Simulation summary

Crystal  Method  Result
+0.5%-strained Pt/Rh(111) surface at 10000 Pa and 180 °C  VASP (RPBE)  minimum site-exchange energy with the second layer 0.28 eV; E$_{a}$(O + H) 1.00 eV; E$_{a}$(OH + H) 0.56 eV; log₁₀(t$_{clean}$/s) -1.29
Pt3Au/Pt(111) at −1.5% strain, 62 °C, 10000 Pa  VASP (RPBE)  minimum site-exchange energy with the second layer 0.38 eV; E$_{a}$(O + H) 1.27 eV; E$_{a}$(OH + H) 0.66 eV; log₁₀(t$_{clean}$/s) 4.53
Os/Ru(0001) at −0.4% strain, 105 °C, 5 Pa  RPBE  minimum site-exchange energy with the second layer -0.12 eV; E$_{a}$(O + H) 1.64 eV; E$_{a}$(OH + H) 0.73 eV
Pt$_{3}$Sn/Ir(111) under +1.5% strain at 110 °C  VASP (RPBE)  minimum site-exchange energy with the second layer 0.71 eV; metal–CO stretching wavenumber at the top site 474 cm^-1; vibrational frequency of the C–O stretch of CO on the atop site 2070 cm^-1
platinum on the (111) face of iridium (temperature 190 °C, pressure 10000 Pa)  Ours   (PBE)  minimum site-exchange energy with the second layer 0.48 eV; E$_{a}$(O + H) 0.85 eV; E$_{a}$(OH + H) 0.25 eV; log₁₀(t$_{clean}$/s) -3.51
Au$_{3}$Pd on Pd/Ag(111) at 150 °C and +2% strain  VASP (RPBE)  minimum site-exchange energy with the second layer 0.18 eV; energy of CO adsorption -1.24 eV; metal–CO stretching wavenumber at the top site 430 cm^-1; vibrational frequency of the C–O stretch of CO on the atop site 2063 cm^-1
+1% strained Os(0001) at 1000 Pa and 25 °C  Ours   (PBE)  minimum site-exchange energy with the second layer 0.00 eV; E$_{a}$(O + H) 1.61 eV; E$_{a}$(OH + H) 0.82 eV
Rh$_{3}$Pt on Ru(0001) at a strain of −2%, a temperature of 200 °C and a pressure of 10000 Pa  VASP (RPBE)  minimum site-exchange energy with the second layer 0.28 eV; E$_{a}$(O + H) 1.18 eV; E$_{a}$(OH + H) 0.78 eV; log₁₀(t$_{clean}$/s) 0.37
Ag$_{3}$Pd/Ag(111) surface at 100 Pa and 150 °C  RPBE  minimum site-exchange energy with the second layer -0.19 eV; E$_{a}$(O + H) 0.69 eV; E$_{a}$(OH + H) 0.50 eV
+2% strained Rh(111) at 100 Pa and 160 °C  VASP (RPBE)  minimum site-exchange energy with the second layer 0.00 eV; E$_{a}$(O + H) 1.27 eV; E$_{a}$(OH + H) 0.96 eV; log₁₀(t$_{clean}$/s) 1.37
+1.5%-strained Rh/Ru(0001) surface at 100 Pa and 140 °C  RPBE  minimum site-exchange energy with the second layer 0.45 eV; E$_{a}$(O + H) 1.18 eV; E$_{a}$(OH + H) 0.85 eV
Pt$_{3}$Ga/Ru(0001) under −1.5% strain at 250 °C  VASP (RPBE)  minimum site-exchange energy with the second layer 1.06 eV; energy of CO adsorption -0.896 eV; metal–CO stretching wavenumber at the top site 457 cm^-1; vibrational frequency of the C–O stretch of CO on the atop site 2072 cm^-1
Pt$_{3}$Zn/Ru(0001) under +2% strain at 120 °C  Ours   (PBE)  minimum site-exchange energy with the second layer 1.15 eV; metal–CO stretching wavenumber at the top site 469 cm^-1; vibrational frequency of the C–O stretch of CO on the atop site 2056 cm^-1
Pt$_{3}$Ru overlayer on Ir-covered Ru(0001) (strain +2%)  Ours   (PBE)  minimum site-exchange energy with the second layer -0.22 eV; deviation of OH above the scaling line -0.17 eV; η(ORR) 1.39 V; HER overpotential η$_{HER}$ 0.25 V
Ir3Pt/Ru(0001)  RPBE  minimum site-exchange energy with the second layer 0.20 eV; deviation of OH above the scaling line 0.09 eV; dissolution potential 1.20 V
Ir overlayer on Re/Ru(0001) held at 100 Pa and 150 °C  VASP (RPBE)  minimum site-exchange energy with the second layer 0.91 eV; E$_{a}$(OH + H) 0.60 eV; log₁₀(t$_{clean}$/s) 3.78
Pt/Co/Ru(0001) at −1% strain, 400 °C, 10000 Pa  RPBE  minimum site-exchange energy with the second layer 0.42 eV; E$_{a}$(O + H) 0.50 eV; E$_{a}$(OH + H) 0.13 eV
Pt3Au/Ir(111) at +1.5% strain, 120 °C  RPBE  minimum site-exchange energy with the second layer 0.84 eV
Pt$_{3}$Rh/Rh(111) surface at 3000 Pa and 250 °C  RPBE  minimum site-exchange energy with the second layer 0.47 eV; E$_{a}$(OH + H) 0.26 eV
Cu/Ni/Cu(111) at −1% strain, 150 °C, 10000 Pa  Ours   (PBE)  minimum site-exchange energy with the second layer 0.20 eV; E$_{a}$(O + H) 1.20 eV; log₁₀(t$_{clean}$/s) 0.22
Pt/Ir(111) with an interlayer of Pd (150 °C)  RPBE  minimum site-exchange energy with the second layer 0.04 eV
copper on the (0001) face of ruthenium (temperature 80 °C, pressure 100 Pa)  Ours   (PBE)  minimum site-exchange energy with the second layer 1.30 eV; E$_{a}$(O + H) 1.08 eV; log₁₀(t$_{clean}$/s) 1.90
Cu$_{3}$Pt/Cu(111) under −2% strain at 150 °C  Ours   (PBE)  minimum site-exchange energy with the second layer 0.21 eV; energy of CO adsorption -1.28 eV; vibrational frequency of the C–O stretch of CO on the atop site 2047 cm^-1
Ag3Pd/Pd(111), 150 °C  Ours   (PBE)  minimum site-exchange energy with the second layer 0.13 eV; metal–CO stretching wavenumber at the top site 446 cm^-1; desorption temperature (T$_{d}$) 428 K; CO surface coverage 0.25 ML